- Al2Se3TeZn in P1, Ag dopant on a Zn site (Ag_Zn), substitution level 1/5: DFT-PBEsol substitution energy 1.64 eV
- AgInGa5 in P4/mmm, Mg substituting for Ag, 1 in 8: optB88-vdW (remark: doubtful: it includes the strain energy of another functional's geometry) substitution energy -0.38 eV
- Ba2O5W in Pnma, Ti dopant on a W site (Ti_W), substitution level 1/4: DFT-PBEsol substitution energy 2.14 eV
- D022 TaPd3 in I4/mmm, Au substituting for Pd (site 2 of 2), 1 in 27: r2SCAN+SOC (remark: doubtful: it includes the strain energy of another functional's geometry) substitution energy 0.44 eV
- NiAs-type aluminium phosphide in P63/mmc, C dopant on a P site (C_P), substitution level 1/18: DFT-r2SCAN substitution energy 2.14 eV
- CaCu4In in F-43m, Ti dopant on a Ca site (Ti_Ca), substitution level 1/4: rVV10 (remark: doubtful: it includes the strain energy of another functional's geometry) substitution energy 0.87 eV
- L12-ordered CoPt3, Mn dopant on a Pt site (Mn_Pt), substitution level 1/24: DFT-r2SCAN substitution energy -0.87 eV
- Bi2In2Sn in C2/m, Tl dopant on an In site (Tl_In) (2-fold site), substitution level 1/12: DFT-r2SCAN substitution energy -0.09 eV
- triclinic bismuth niobate, Fe dopant on a Bi site (Fe_Bi) (7-fold site), substitution level 1/4: DFT-HSE06 substitution energy -0.13 eV
- As2GeRb2 in Ibam, Sb dopant on an As site (Sb_As), substitution level 1/12: DFT-PBEsol (remark: doubtful: it relaxed to a cell whose proportions differ from the given one's by over 8%) substitution energy 0.31 eV
- dizirconium silicide (Zr2Si) in I4/mcm, Ir dopant on a Zr site (Ir_Zr), substitution level 1/16: MACE-MPA-0 (machine-learned potential) substitution energy 0.66 eV
- AgSe2O5 in P-1, Zn substituting for Ag, 1 in 4: DFT (LDA) (remark: doubtful: it includes the strain energy of another functional's geometry) substitution energy -2.64 eV
- In in I4/mmm, V substituting for In, 1 in 32: r2SCAN+D3(BJ)-ATM (remark: doubtful) substitution energy 0.90 eV
- yttrium hexaboride (YB6) in Pm-3m, Te dopant on a B site (Te_B), substitution level 1/24: DFT-r2SCAN substitution energy 7.06 eV
- Nb3Rh in Pm-3n, Ti dopant on a Nb site (Ti_Nb), substitution level 1/24: DFT-PBEsol substitution energy -0.39 eV
- wolframite-type gallium tantalate, C dopant on an O site (C_O) (next to 2 Ga and 1 Ta), substitution level 1/16: DFT-r2SCAN substitution energy 8.01 eV
- CSi5 in P2/m, Ga dopant on a Si site (Ga_Si) (site 3 of 5), substitution level 1/20: r2SCAN+SOC substitution energy 0.53 eV
- UO2 in Fm-3m, Cl substituting for O, 1 in 16: DFT-r2SCAN (remark: doubtful: the cells may be in different spin or electronic states, so their differences needn't come from the stated change) substitution energy 2.15 eV
- sinoite (disilicon dinitride oxide), vanadium dopant on a Si site, substitution level 1/16: DFT-HSE06 (remark: doubtful: it includes the strain energy of another functional's geometry) substitution energy 1.42 eV
- As2CaCu2 in Cmme, Ag dopant on a Cu site (Ag_Cu) (5-fold site), substitution level 1/12: DFT-PBEsol substitution energy 0.55 eV
- Ag3Cu3P2S8 in P1, Hg dopant on a Cu site (Hg_Cu) (site 2 of 3), substitution level 1/6: r2SCAN+rVV10 (remark: doubtful: it includes the strain energy of another functional's geometry) substitution energy 1.76 eV
- InPb3Zr5 in P63/mcm, Na dopant on a Zr site (Na_Zr) (7-fold site), substitution level 1/20: DFT-r2SCAN substitution energy 1.29 eV
- AlGa2In4P7 in R3m, Mg dopant on an In site (Mg_In) (site 3 of 4), substitution level 1/12: DFT-PBEsol (remark: doubtful: it relaxed to a cell whose proportions differ from the given one's by over 8%) substitution energy 0.16 eV
- Be2F8K2Sr in R-3m, Li dopant on a Be site (Li_Be), substitution level 1/8: r2SCAN+rVV10 substitution energy 6.02 eV